Simulation summary

| compound | space group | system | theory | remark | result |
|---|---|---|---|---|---|
| cubic Pd3V | Pm-3m, #221 | substitutional Mo impurity at the vanadium site, 25% Mo substitution | hybrid DFT (HSE06) | doubtful: the average over energy may be far from the value at the Fermi level itself, and can even change the other way | electronic DOS in a window of about ±0.4 eV centered on the Fermi energy 0.374 states/eV per atom; spin polarization around the Fermi energy 29.47 % |
| tetragonal SnCd2SiAs4 | I-42m, #121 | substitutional Ga impurity at the Cd site, 1-in-8 replacement | hybrid DFT (HSE06) | - | electronic DOS in a window of about ±0.4 eV centered on the Fermi energy 0.123 states/eV per atom |
| cubic W | Pm-3n, #223 | substitutional La (12-fold site), 6.25% La substitution | LAK | - | electronic DOS in a window of about ±0.4 eV centered on the Fermi energy 0.617 states/eV per atom |
| orthorhombic La4Ba4Sb3As | Amm2, #38 | - | r2SCAN+SOC | - | electronic DOS in a window of about ±0.4 eV centered on the Fermi energy 0.987 states/eV per atom; BaLaSb–BaLaAs mixing energy (I4/mmm endmembers as reference) 6.815 meV per atom |
| Co2Pt | I4/mmm | neutral Co vacancy, 27-atom cell | DFT-PBEsol | - | electronic DOS in a window of about ±0.4 eV centered on the Fermi energy 1.068 states/eV per atom; spin polarization around the Fermi energy -53.62 %; total magnetic moment per cell 32.86 Bohr magnetons; maximum spin magnetic moment on a single atom 1.905 Bohr magnetons |
| Sr4Cu3Ga | Pmm2 | - | DFT (r2SCAN) | - | electronic DOS in a window of about ±0.4 eV centered on the Fermi energy 0.649 states/eV per atom |
| orthorhombic RuB | Immm, #71 | substitutional Fe impurity at the Ru site, 6.25% Fe substitution | DFT-PBEsol | - | electronic DOS in a window of about ±0.4 eV centered on the Fermi energy 0.340 states/eV per atom |
| orthorhombic Zn5MnZr6 | Immm, #71 | - | hybrid DFT (HSE06) | - | electronic DOS in a window of about ±0.4 eV centered on the Fermi energy 0.407 states/eV per atom |
| tetragonal CdYb2S4 | I41/amd, #141 | substitutional In impurity at the Cd site, 1-in-4 replacement | DFT (r2SCAN) | - | electronic DOS in a window of about ±0.4 eV centered on the Fermi energy 3.159 states/eV per atom |
| rhombohedral ScYSb2 | R-3m, #166 | substitutional Ge impurity at the Sb site, 1-in-14 replacement | DFT-PBEsol | - | electronic DOS in a window of about ±0.4 eV centered on the Fermi energy 0.235 states/eV per atom |
| orthorhombic PdCoLaP2 | Cmme, #67 | substitutional Fe impurity at the Pd site, 1-in-6 replacement | DFT (r2SCAN) | - | electronic DOS in a window of about ±0.4 eV centered on the Fermi energy 0.418 states/eV per atom; spin polarization around the Fermi energy -6.32 %; total magnetic moment per cell 2.93 Bohr magnetons; maximum spin magnetic moment on a single atom 2.799 Bohr magnetons |
| Pd3Cu3In2 | Pmmm | Sn substituting for In, 1 in 8 | DFT (r2SCAN) | - | electronic DOS in a window of about ±0.4 eV centered on the Fermi energy 0.327 states/eV per atom |
| trigonal Ga5InN5Sb | P3m1, #156 | neutral Ga vacancy defect (site 2 of 5), cell size N_atoms = 36 | hybrid DFT (HSE06) | - | electronic DOS in a window of about ±0.4 eV centered on the Fermi energy 0.054 states/eV per atom |
| trigonal TaZrHf3S10 | P3m1, #156 | substitutional Nb impurity at the Hf site (site 2 of 3), 1-in-9 replacement | r2SCAN+D3(BJ) | - | electronic DOS in a window of about ±0.4 eV centered on the Fermi energy 0.293 states/eV per atom |
| tetragonal ZnCoHfSc | P4mm, #99 | - | DFT-PBEsol | - | electronic DOS in a window of about ±0.4 eV centered on the Fermi energy 0.763 states/eV per atom; spin polarization around the Fermi energy -3.71 % |
| monoclinic ZrTe3 | P21/m, #11 | - | rVV10 | - | electronic DOS in a window of about ±0.4 eV centered on the Fermi energy 0.336 states/eV per atom |